Simulation summary

compound  space group  case  functional  result
VWO5  P212121  element: Li  r2SCAN+U  avg. E_bind per interstitial Li atom 2.18 eV; average lithium insertion voltage 2.18 V; volumetric strain ΔV/V0 due to filling with Li 0.6 %; E_hull of the Li-filled phase (that phase excluded from the hull) 140 meV/atom
Sr3PtHfTiO9  P21/c  -  HSE06  calculated band gap Eg 3.67 eV
BiMg6RhSn10O30  Cm  -  HSE06  magnetic moment 0.00 μ_B/atom
Ba4Cu3O6F2  I4/mmm  -  r2SCAN+U  magnetic moment 0.00 μ_B/atom